Calculated properties

* InNb₂TaC₂ (space group R3m, #160): DFT (r2SCAN) magnetization M 0.00 Bohr magnetons per atom
* TaSn₂AlO₆ (space group R3m, #160): hybrid DFT (HSE06) magnetization M 0.00 Bohr magnetons per atom